Computed values

We ran HSE06 on scheelite-type SrWO4 (-2.4% isotropic strain within the (110) plane) and found that its lattice constant c is 11.71 Å, its density is 6.424 g/cm³, its mean distance to the nearest neighbour is 1.909 Å, its shortest distance from Sr to its first shell of neighbours is 2.542 Å, its longest distance from Sr to its first shell of neighbours is 2.676 Å and its strain normal to the (110) plane is 2.135 %. Experiment gives unstrained SrWO4 (scheelite type, I41/a) a = 5.4, c = 11.91 Å. Experiment gives unstrained SrWO4 (scheelite, I41/a) a density of 6.354 g/cm³.

When trigonal HgSnSe (space group #156) is calculated with PBEsol, the lattice constant c is 5.322 Å, the density is 8.371 g/cm³ and the mean distance to the nearest neighbour is 2.910 Å.

We ran r2SCAN on tetragonal KGaGeO4 (space group #82) (under uniaxial strain of -3% in the [110] direction) and found that its lattice constant c is 22.97 Å, its density is 3.569 g/cm³, its mean distance to the nearest neighbour is 1.876 Å, its shortest distance from Ge to its first shell of neighbours is 1.719 Å, its longest distance from Ge to its first shell of neighbours is 1.803 Å and its mean transverse strain is 1.132 %.

When Pd2Si (space group P-62m) (+1% biaxial strain in the (10-10) plane) is calculated with r2SCAN, the lattice constant c is 3.536 Å, the density is 9.396 g/cm³, the mean distance to the nearest neighbour is 2.454 Å, the shortest distance from Si to its first shell of neighbours is 2.399 Å, the longest distance from Si to its first shell of neighbours is 2.718 Å and the strain normal to the (10-10) plane is -1.375 %. In the lab, unstrained Pd2Si (Fe2P type (C22), P-62m) shows a = 6.528, c = 3.437 Å (Si-rich limit). In the lab, unstrained Pd2Si (P-62m) shows a density of 9.59 g/cm³.